r2SCAN predicts that InP (F-43m) (relaxed [100] tensile loading at a fixed hydrostatic pressure of 4 GPa, with the pressurized crystal as the stress and strain reference) (remark: past the first instability in r2SCAN) has a volume change (at 25% tensile strain) of 8.3 %.

r²SCAN on HSE06 geometries predicts that an Y–vacancy defect pair (Y_Al–V_O) in α-Al2O3 (charge -1, spin 1/2, about C1 symmetry, nucleus: Al with 5 O at 1.82 to 2.05 Å, 2.7 Å from the atom with the most spin) has a quadrupole coupling eQVzz/h of ²⁷Al of -10.7 MHz and a net spin on the atom (in its Voronoi cell) of 0.229 electrons.